DFT results

LDA run on SiSn (P63mc) finished: electron effective mass = 0.12 electron masses
r²SCAN run on Sr2PbSnO6 (I4/m), at 6 GPa (remark: doubtful) finished: electron effective mass = 0.30 electron masses
GGA-PBE run on rubidium lithium niobium oxide (RbLiNb2O6) (R3, No. 146) (remark: doubtful) finished: electron effective mass = 2.18 electron masses
LDA (VWN) run on magnesium titanate (R3m, No. 160) finished: electron effective mass = 0.43 electron masses
GGA-PBEsol run on barium strontium titanium oxide (Ba2SrTi3O9) (Cmmm, No. 65), under an applied pressure of 10 GPa finished: electron effective mass = 0.53 electron masses
GGA-PBE run on Mg2CdIn2SiO8 (Cm, No. 8), (001) in-plane biaxial strain of +1.6% finished: electron effective mass = 0.26 electron masses
GGA-PBE run on magnesium zinc oxide (MgZn5O6) (P31m, No. 157), (0001) in-plane biaxial strain of -0.75% finished: electron effective mass = 0.19 electron masses
RPBE run on cadmium zinc sulfide (CdZn2S3) (P3m1, No. 156) finished: electron effective mass = 0.17 electron masses
GGA-PBEsol run on thallium rhenium sulfide (TlReS4) (I4_1/amd, No. 141) finished: electron effective mass = 0.71 electron masses
GGA-PBEsol run on magnesium orthosilicate (P-3m1, No. 164), -1% strain applied along the [0001] axis finished: electron effective mass = 0.41 electron masses
r2SCAN+D3(BJ) run on InGa3Se3S (P3m1) finished: electron effective mass = 0.14 electron masses
rev-vdW-DF2 run on Ge4SSe3 (Pm, No. 6), under an applied pressure of 3 GPa finished: electron effective mass = 0.18 electron masses